Calculated properties

We ran r2SCAN on KTl3Mo2O8 (P-3m1, No. 164) and found that its hole mass (in the ab plane) is 1.4 m_e and its hole mass (along c) is 0.66 m_e. When C12H7Br3O (P-1, No. 2) is calculated with HSE06, the theoretical least direct gap is 4.48 eV and the theoretical band gap with spin-orbit coupling is 4.43 eV.